First-principles data

Task: estimate the r²SCAN+rVV10//rev-vdW-DF2 result for the reaction CH2CC* + O* → CHCC* + OH* on Mo(110) (remark: not checked against measurements).
Answer: reaction energy with each species adsorbed separately 0.65 eV

Task: estimate the RPBE//rev-vdW-DF2 result for the reaction NH3* + O* → NH2* + OH* on Ru(10-15) (remark: not checked against measurements).
Answer: reaction energy with each species adsorbed separately -0.18 eV